When ordered Mg0.5Cd0.5O (space group P4/mmm) is calculated with PBE+D4 (remark: doubtful: it includes the strain energy of another functional's geometry), the alloy formation enthalpy from the Fm-3m parent compounds MgO and CdO is 139.8 meV/atom.
When ordered Mg0.75Cd0.25O (space group Pm-3m) is calculated with DFT (PBE) (remark: doubtful: it includes the strain energy of another functional's geometry), the alloy formation enthalpy from the Fm-3m parent compounds MgO and CdO is 127.2 meV/atom.
When ordered Mg0.25Cd0.75O (space group Pm-3m) is calculated with PBE+D4 (remark: doubtful: it includes the strain energy of another functional's geometry), the alloy formation enthalpy from the Fm-3m parent compounds MgO and CdO is 91.08 meV/atom.